Calculated properties

Task: estimate the rev-vdW-DF2 result for Ir(hfac)(CO)2 adsorbed on Ir(211) precovered with 7.7 CO per nm² (1.82 nm² cell, hfac: hexafluoroacetylacetonate) (remark: it may split as it lands).
Answer: shortest bond from adsorbate Ir to surface Ir 2.53 angstrom, closest C(ads)–Ir(surf) contact 2.05 angstrom, closest O(ads)–Ir(surf) contact 1.99 angstrom, r_max(Ir–C), adsorbate-internal bonds 2.10 angstrom, r_max(C–O), adsorbate-internal bonds 1.34 angstrom and maximum C-C bond length within the adsorbate 1.57 angstrom